Computed values

DFT (PBE) run on WCrP2I2 [P-6m2, hexagonal] finished: near-Fermi-level density of states (DOS, window half-width ≈ 0.2 eV) = 0.631 states/eV per atom
PBE+D3(BJ) run on BiSb3Te6 [Cm, monoclinic], (001) plane strained biaxially by -2% (remark: doubtful: the k-mesh, or the interpolation on it, may be too coarse) finished: near-Fermi-level density of states (DOS, window half-width ≈ 0.2 eV) = 0.052 states/eV per atom
AM05 run on In2TiMoO6 [P4/mmm, tetragonal], cell parameters taken from Li2TiMoO6 (remark: doubtful) finished: near-Fermi-level density of states (DOS, window half-width ≈ 0.2 eV) = 0.435 states/eV per atom
DFT (r2SCAN) run on CoNi2Mn [P2/m, monoclinic] finished: near-Fermi-level density of states (DOS, window half-width ≈ 0.2 eV) = 0.845 states/eV per atom, Fermi velocity averaged over the Fermi surface = 3.098 10⁵ m/s, spin polarization near the Fermi level = -58.74 %, largest atomic spin magnetic moment = 3.343 μB
DFT (PBE) run on ordered Hf0.5Ti0.5Ge [Pmma, orthorhombic], (001) plane strained biaxially by -0.75% finished: near-Fermi-level density of states (DOS, window half-width ≈ 0.2 eV) = 0.488 states/eV per atom, energy relative to the unstrained structure = 1.828 meV/atom, mean biaxial stress (tension positive) = -2.068 GPa
DFT (PBEsol) run on TiTaMo2 [P4/mmm, tetragonal] finished: near-Fermi-level density of states (DOS, window half-width ≈ 0.2 eV) = 1.208 states/eV per atom, Fermi velocity averaged over the Fermi surface = 4.602 10⁵ m/s, polarization-averaged intraband plasma energy = 7.814 eV, intraband plasma energy for polarisation parallel to the basal plane = 7.808 eV, Drude ħω_p (c-axis component) = 7.827 eV, mean ρ_0 × λ over crystal directions = 4.887 10⁻¹⁶ Ω m²
LAK run on FeCo2Pd [P-6m2] finished: near-Fermi-level density of states (DOS, window half-width ≈ 0.2 eV) = 0.522 states/eV per atom, Fermi velocity averaged over the Fermi surface = 4.699 10⁵ m/s, spin polarization near the Fermi level = -54.56 %, largest atomic spin magnetic moment = 2.967 μB
MS2 run on LiAg3Pd2H4 [Amm2, orthorhombic] finished: near-Fermi-level density of states (DOS, window half-width ≈ 0.2 eV) = 0.125 states/eV per atom
DFT (PBE) run on neodymium monoselenide [Fm-3m, cubic], cell parameters taken from NdTe (remark: doubtful) finished: near-Fermi-level density of states (DOS, window half-width ≈ 0.2 eV) = 2.840 states/eV per atom
DFT (PBE) run on MoReS4, two-dimensional crystal, in-plane ε_xx = ε_yy = -0.75% finished: near-Fermi-level density of states (DOS, window half-width ≈ 0.2 eV) = 0.528 states/eV per atom, energy relative to the unstrained structure = 1.082 meV/atom, avg. in-plane σ_2D (tension > 0) = -0.798 N/m
DFT (PBEsol) run on RuCoSi4 [P4/mmm, tetragonal], at p = 16 GPa finished: near-Fermi-level density of states (DOS, window half-width ≈ 0.2 eV) = 0.366 states/eV per atom
LDA (VWN) run on Ta3Mo3N4 [P4mm, tetragonal], under uniaxial strain of +1% in the [110] direction finished: near-Fermi-level density of states (DOS, window half-width ≈ 0.2 eV) = 0.350 states/eV per atom
DFT (PBE) run on In2NAs [R3m, rhombohedral], (11-20) plane strained biaxially by +0.5% finished: near-Fermi-level density of states (DOS, window half-width ≈ 0.2 eV) = 0.206 states/eV per atom, energy relative to the unstrained structure = 0.408 meV/atom, mean biaxial stress (tension positive) = 0.592 GPa
DFT (PBEsol) run on LiAg [Pm-3m], on the lattice of ScAg finished: near-Fermi-level density of states (DOS, window half-width ≈ 0.2 eV) = 0.304 states/eV per atom, Fermi velocity averaged over the Fermi surface = 8.982 10⁵ m/s, elastic stiffness constant C11 = 9.52 GPa, elastic stiffness constant C12 = 11.76 GPa, elastic stiffness constant C44 = 18.88 GPa
TPSS run on MgGeSi2N4 [I-4, tetragonal], at p = 8 GPa finished: near-Fermi-level density of states (DOS, window half-width ≈ 0.2 eV) = 0.049 states/eV per atom
PBE+D3(BJ) run on WPBr [P-6m2, hexagonal], cell parameters taken from WPI finished: near-Fermi-level density of states (DOS, window half-width ≈ 0.2 eV) = 0.990 states/eV per atom
DFT (r2SCAN) run on HfVSi2 [R-3m, rhombohedral] finished: near-Fermi-level density of states (DOS, window half-width ≈ 0.2 eV) = 0.777 states/eV per atom, Fermi velocity averaged over the Fermi surface = 2.835 10⁵ m/s
DFT (PBEsol) run on Zn4Se3S [Pm-3m] finished: near-Fermi-level density of states (DOS, window half-width ≈ 0.2 eV) = 0.273 states/eV per atom
DFT-LDA run on MgGa2As2 [R-3m] finished: near-Fermi-level density of states (DOS, window half-width ≈ 0.2 eV) = 0.086 states/eV per atom
DFT (PBEsol) run on MnP-type NiSi [Pnma], -1.6% biaxial strain in the (010) plane finished: near-Fermi-level density of states (DOS, window half-width ≈ 0.2 eV) = 0.239 states/eV per atom, mean biaxial stress (tension positive) = -2.680 GPa
DFT (PBE) run on Cu2CdSiO4 [P-3m1], on the lattice of Cu2ZnSiO4 finished: near-Fermi-level density of states (DOS, window half-width ≈ 0.2 eV) = 0.380 states/eV per atom
DFT (r2SCAN) run on HfGeSi [Fdd2, orthorhombic] finished: near-Fermi-level density of states (DOS, window half-width ≈ 0.2 eV) = 0.284 states/eV per atom
DFT (r2SCAN) run on hexagonal nickel monotelluride finished: near-Fermi-level density of states (DOS, window half-width ≈ 0.2 eV) = 0.584 states/eV per atom
DFT-LDA run on rammelsbergite (nickel diarsenide), +3.6% uniaxial deformation along [010], cell otherwise fixed finished: near-Fermi-level density of states (DOS, window half-width ≈ 0.2 eV) = 0.426 states/eV per atom
DFT-LDA run on RhPt [R-3m], +3.6% shear strain between [1-100] and [11-20] finished: near-Fermi-level density of states (DOS, window half-width ≈ 0.2 eV) = 1.667 states/eV per atom, Fermi velocity averaged over the Fermi surface = 4.344 10⁵ m/s
DFT (PBEsol) run on D022 titanium trialuminide finished: near-Fermi-level density of states (DOS, window half-width ≈ 0.2 eV) = 0.431 states/eV per atom, Fermi velocity averaged over the Fermi surface = 4.635 10⁵ m/s, polarization-averaged intraband plasma energy = 4.241 eV, intraband plasma energy for polarisation parallel to the basal plane = 4.368 eV, Drude ħω_p (c-axis component) = 3.976 eV, mean ρ_0 × λ over crystal directions = 14.44 10⁻¹⁶ Ω m²
DFT (r2SCAN) run on ZnSbAsO [P4/nmm, tetragonal], at p = 12 GPa finished: near-Fermi-level density of states (DOS, window half-width ≈ 0.2 eV) = 0.058 states/eV per atom
LAK run on CSi3 [P3m1] finished: near-Fermi-level density of states (DOS, window half-width ≈ 0.2 eV) = 0.084 states/eV per atom
rSCAN run on RuCo2Si6 [I4/mmm, tetragonal] finished: near-Fermi-level density of states (DOS, window half-width ≈ 0.2 eV) = 0.377 states/eV per atom
DFT-LDA run on elemental sulfur [Pbam, orthorhombic], +2% uniaxial deformation along [001], cell otherwise fixed finished: near-Fermi-level density of states (DOS, window half-width ≈ 0.2 eV) = 0.488 states/eV per atom, Fermi velocity averaged over the Fermi surface = 7.797 10⁵ m/s, uniaxial normal stress (compression negative) = 4.371 GPa
PBE+D3(BJ) run on HfSeTe [P3m1, trigonal] finished: near-Fermi-level density of states (DOS, window half-width ≈ 0.2 eV) = 0.217 states/eV per atom, Fermi velocity averaged over the Fermi surface = 4.180 10⁵ m/s, modulus of rigidity (Hill average) = 23.86 GPa, VRH-averaged elastic modulus E = 57.30 GPa, elastic stiffness constant C11 = 87.91 GPa, elastic stiffness constant C12 = 15.62 GPa
DFT (r2SCAN) run on BiVO3 [R3m] finished: near-Fermi-level density of states (DOS, window half-width ≈ 0.2 eV) = 0.431 states/eV per atom, spin polarization near the Fermi level = 100 %, largest atomic spin magnetic moment = 1.505 μB